First-principles data

Q: What does DFT-LDA give for BiSbF6 (space group Amm2) (remark: doubtful: it includes the strain energy of another functional's geometry)?
A: The energy of mixing from BiF3 and SbF3 in the Cmcm structure is 0.579 meV/atom.